DFT results

| formula | symmetry | system | functional | result |
|---|---|---|---|---|
| Cu | Fm-3m, #225 | randomly distributed P_Cu substitutional defects, 2.9 defects per 100 lattice sites | GGA-PBEsol | typical nearest-neighbour P–P separation 3.97 Å; typical separation of P from its nearest Cu neighbour 2.46 Å; typical nearest-neighbour Cu–Cu separation 2.51 Å |
| nickel silicide (NiSi2) | Fm-3m, #225 | randomly distributed P_Si substitutional defects, c = 2.9/100 per lattice site, or 4% relative to Si sites only | GGA-PBEsol | typical nearest-neighbour P–P separation 3.62 Å; typical separation of P from its nearest Ni neighbour 2.32 Å; typical separation of P from its nearest Si neighbour 2.70 Å; typical nearest-neighbour Ni–Ni separation 3.79 Å; typical separation of Ni from its nearest Si neighbour 2.33 Å; typical nearest-neighbour Si–Si separation 2.68 Å |